## OH-terminated amorphous SiO2 (4.1 OH nm⁻²), band of the Si-H stretch of SiH3 bonded to O (the higher in wavenumber of 2 such; 2 modes per cell) at the reacting site after the step O-H* + SiH3(NiPr2) → O-SiH3* + HNiPr2, A_cell = 1.5 nm²
GGA-PBEsol results
remark: not checked against measurements; one small patch, and a learned potential made the glass; the product may have lower forms
infrared intensity (per cell, field normal to the surface): 48 km/mol

## H-capped (001) face of silicon with 2×1 periodicity, band of the bend of GeH bonded to three Si (2 modes per cell) at the reacting site after the step H* + H* → H2(g) (with one atom from each of two neighbouring top atoms that aren't dimerised (SiH-H and GeH-H); each site atom also has an outer H), A_cell = 2.4 nm²
GGA-PBEsol results
remark: not checked against measurements; the product may have lower forms; rough, from few k-points
infrared intensity (per cell, summed over both in-plane directions): 430 km/mol